{"formula": "NiBa", "sg": "P6_3/mmc", "xc": "SevenNet-0 (machine-learned potential)", "volume per atom [Å³ per atom]": 27.7}